DFT results

TiWO5 in Pmn21 was studied in PBEsol, where its formation energy equals -2.52 eV/atom.

Within r²SCAN+rVV10, Bi5S6Sb in P3m1, #156 (remark: doubtful: it includes the strain energy of another functional's geometry) is found to have a formation energy of -0.34 eV/atom.